## NbMo<sub>3</sub>S<sub>7</sub>Se (P3m1), -0.5% biaxial strain parallel to (0001)
rev-vdW-DF2 results
remark: doubtful
near-Fermi-level density of states (DOS, window half-width ≈ 0.4 eV): 0.189 states/eV per atom

## Pt<sub>4</sub>GeSi<sub>3</sub> (Cmc2<sub>1</sub>), +1% biaxial strain parallel to (001)
TPSS results
near-Fermi-level density of states (DOS, window half-width ≈ 0.4 eV): 0.269 states/eV per atom